DFT results

compound & system & theory & remark & nearest O neighbor distance of the Ni solute [Å] & nearest Cu neighbor distance of the Ni solute [Å] & nearest Al neighbor distance of the Ni solute [Å] & Q$_{Bader}$(Ni solute) [e] & Hirshfeld magnetic moment of the nickel solute [Bohr magnetons] & Voronoi volume of the Ni solute [Å³] \\
\hline
Ni at the Cu(111)/α-Al$_2$O$_3$(0001) coincidence interface with Al-terminated α-Al$_2$O$_3$ & optimal segregation site, A = 0.72 nm² per solute, coincidence lattice of 13:4 surface meshes, azimuthal rotation 13.9°, Al$_2$O$_3$ strained by -4.2% and -4.2% & r²SCAN & an idealized interface, with no sites tried inside the Al2O3 & 1.97 & 2.29 & 2.62 & 0.56 & 1.23 & 11.4 \\